monoclinic Mg₂TiSiO₆ (space group Cm) by vdW-DF-cx (remark: doubtful: it includes the strain energy of another functional's geometry) -> formation energy -2.9 eV/atom
Nb2InC MAX phase (space group P63/mmc) by PET-OMAD-S (machine-learned potential) -> formation energy -0.5 eV/atom
SnPbZr2O6 (space group Pmm2) by DFT-PBE -> formation energy -2.5 eV/atom
monoclinic ordered Si₀.₇₅Ge₀.₂₅O₂ (space group C2/m) by MS2 (remark: doubtful: it includes the strain energy of another functional's geometry) -> formation energy -2.5 eV/atom